Computed values

Task: estimate the rev-vdW-DF2 result for Ta(CH₃)₃Cl₂ adsorbed on the N(CH₃)₂-precovered Si-terminated TaSi₂(10-12) surface (3.9 N(CH₃)₂/nm²) (surface cell area 1.53 nm²).
Answer: longest Ta-C bond length within the adsorbate 2.15 Å and Ta-Cl bond length within the adsorbate 2.33 Å